Sm3RuO7 [Amm2] | r²SCAN | nearest neighbours (Ru–O) 1.91 Å | nearest neighbours (Sm–O) 2.26 Å